According to PET-OMat-S (machine-learned potential), ZrHfH2 (space group Pmm2) has a bulk modulus B0 of 117 GPa.
According to DFT (LDA), Sn₂GeSi (space group Pm) (-2% uniaxial deformation along [001]) has a V/N of 27 Å3/atom.
At the vdW-DF-cx level, cubic GeTiO₃ shows a V/N of 11 Å3/atom.
According to DFT (PBE), HfZrN2 (space group P-6m2) (+1.5% biaxial strain in the (11-20) plane) has a lattice strain perpendicular to the (112̄0) planes of -0.779 %.
At the DFT (LDA) level, In₃AsSb₂ (space group I4̄m2) (remark: doubtful) shows a Hill-averaged shear modulus GH of 21.55 GPa, a polycrystalline Young's modulus (Hill) of 56.57 GPa, an elastic modulus C11 of 82.02 GPa, an elastic modulus C12 of 29.30 GPa, an elastic modulus C13 of 39.95 GPa and an elastic modulus C33 of 69.71 GPa.
At the DFT (PBEsol) level, Ru₄GeSi (space group P6̄m2) (at 2 GPa) (remark: doubtful) shows a largest on-site spin moment of 0.379 μ_B.
According to DFT (PBE), TiAu₂ (space group I4/mmm) (+1.6% (001) biaxial strain, out-of-plane dimension fixed) has a DOS near EF (about ±0.2 eV) of 0.579 states/eV per atom, a ⟨vF⟩ of 2.177 10⁵ m/s, a degree of spin polarisation around EF of 41.76 % and a largest on-site spin moment of 0.269 μ_B.
At the DFT (PBEsol) level, Ga₃NO₃ (space group P6₃/m) (under biaxial strain of +2.4% in the (101̄0) plane) shows a V/N of 13 Å3/atom.